gas-phase reaction BCl2(OtBu) → BCl2 + OtBu by PBE0-D3(BJ) => d(B-O) to the leaving ligand in the reactant 1.324 Å, total Wiberg-Mayer bond order to the leaving ligand 1.24, relaxed force constant of the bond that breaks 700 N/m, sum of Bader atomic charges over the leaving ligand in the reactant -0.76 e, electronic bond dissociation energy without fragment relaxation 575 kJ/mol
Lu-doped wurtzite Al0.67Sc0.33N with Lu on 8.33% of cation sites, σ = 0, monodomain, single SQS configuration, Al28Sc16Lu4N48 by r²SCAN+rVV10 (remark: not checked against measurements) => elastic stiffness constant C11 287 GPa, elastic stiffness constant C12 150 GPa, elastic stiffness constant C13 135 GPa, elastic stiffness constant C33 189 GPa, elastic stiffness constant C44 100 GPa
amorphous InGaZnO4 (cooled at 270 K/ps), O atom (bonded to 2 In, 1 Ga and 1 Zn; 3.48 Å from the defect) at interstitial H (charge +1; as a hydroxyl; nearest metals In at 2.7 Å, Zn at 2.8 Å, In at 2.8 Å, In at 3.1 Å and In at 3.1 Å) by LAK on r²SCAN geometries (remark: such values missed their lab check; a learned potential made the glass; includes a lasting rearrangement of the glass) => ¹⁷O NMR quadrupolar coupling parameter C_Q -2.81 MHz
OH/H-terminated Si(100)-(2×1) (one of each per dimer, all OH on the same side of the dimer row), Mo atom (in ClMoO2; bonded to 2 O and Cl, and to O of the surface) of the adsorbed product of the step O-H* + MoO2Cl2 → O-MoO2Cl* + HCl, at a coverage of 0.85/nm² by PBEsol ΔSCF on r²SCAN+rVV10 geometries (remark: its lab check passed, but had no case like this; its calibration, in a metal, may not carry over; the product may have lower forms; less sure, as electrons probably drifted into a level that the hole pulls down; functionals disagree widely; less sure for a transition metal in a compound) => Mo 3d5/2 core-level binding energy (CLBE, from the surface's pre-adsorption vacuum level, aligned to one measured peak) 235.70 eV
YCp3 adsorbed on α-cristobalite SiO2(101) with 4.9 single silanols per nm², molecularly adsorbed at 0.61 per nm² by r²SCAN+rVV10 (remark: this method missed its lab check) => adsorption energy E_ads (negative = exothermic) -1.48 eV
Au3Cd intermetallic in Pm-3m, No. 221, r2SCAN-relaxed structure by DFT-PBEsol => ρ₀λ product (constant mean free path approximation) 8.96 ×10⁻¹⁶ Ω m²
Ru(0001), with a quarter layer of O in hcp hollows (2×2), surface Ru atom (bonded to 9 Ru, and to Xe of the adsorbate; 1.2 Å below the adsorbate-free surface's top heavy atom) beside reacted XeF2 (split into Xe (on Ru) and 2 × F (on Ru)), coverage 0.99 per nm² by PBEsol ΔSCF on r²SCAN+rVV10 geometries (remark: its lab check passed, but had no case like this; other products may be lower) => BE(Ru 3d5/2) relative to the Fermi edge with single-line experimental calibration 279.62 eV, ruthenium 3d5/2 core-electron binding energy shift (ΔCEBE) from the same level in the substrate -0.37 eV
β-Si3N4, pair made of a P-on-Si substitution and an O-on-N substitution, charge state -2, C1 symmetry by HSE06 at r²SCAN's lattice => mean separation of the defect's oxygen atom from 2 neighbouring silicon atoms 1.631 Å
bare Mo(110), reaction MoO2Cl2 → MoOCl2* + O* at a full inhibitor layer of butanal (bound by butanal → C4H7O* + ½ H2; 5.9 per nm²), 1.54 nm² cell, gas at 10 Pa by transition-state theory on optB88-vdW//r²SCAN+rVV10 (remark: not checked against measurements; from a constrained structure, not a true saddle; the adsorbed precursor is ionized, so this holds only at about one per cell; the rate leaves out the wait in a deeper state, so may be far too fast; the top may be a constrained point on the way into the layer; with estimated vibrations) => common logarithm of the net per-site reaction rate in s⁻¹ at 250 °C, competition from other reactions ignored -7.3, common logarithm of the net per-site reaction rate in s⁻¹ at 400 °C, competition from other reactions ignored -6.1, common logarithm of the net per-site reaction rate in s⁻¹ at 550 °C, competition from other reactions ignored -7.1
monoclinic HfO2, H in an interstitial position, charge state -1, free-carrier scattering neglected, defect concentration 1 × 10²⁰ cm⁻³, directionally averaged by HSE06 (partly with r²SCAN force constants) + T-matrix and Boltzmann transport (remark: the same calculation in r2SCAN missed its lab check on dopants that give free carriers; the defect's scattering is probably a little low; the host's anharmonic force constants fit less well than usual) => phonon thermal conductivity at room temperature including only the defect's force-constant perturbation and not its mass 11.4 W/m·K
bare α-Al2O3(0001), surface Al atom (bonded to 5 O; 1.5 Å below the adsorbate-free surface's top heavy atom) beside reacted BCl3 (split into BCl2 (on Al and O) and Cl (on Al)), coverage 0.73 per nm² by HSE06 ΔSCF on r²SCAN+rVV10 geometries (remark: its lab check passed, but had no case like this; other products may be lower) => aluminum 2p3/2 core-electron binding energy shift (ΔCEBE) from the same level in the substrate 0.31 eV
amorphous ZrO2, one He atom, at one cell's lowest site, centred 2.38 Å from the nearest atom of the undisturbed glass, closest contact He to O 2.45 Å by r²SCAN+rVV10 (remark: not checked against measurements; a learned potential made the glass) => insertion energy (from the gas phase, negative when bound) 0.16 eV, ZPE term in the dissolution energy 0.05 eV